First-principles data

PBE predicts that Ga2InAs3 in I-4m2 (remark: doubtful) has a stiffness matrix element C44 of 41.11 GPa, a Poisson's ratio (Voigt–Reuss–Hill average) of 0.271, a longitudinal acoustic velocity (polycrystalline average) of 4.312 km/s, a shear sound speed (polycrystalline) of 2.417 km/s and a θD^el of 271.7 K.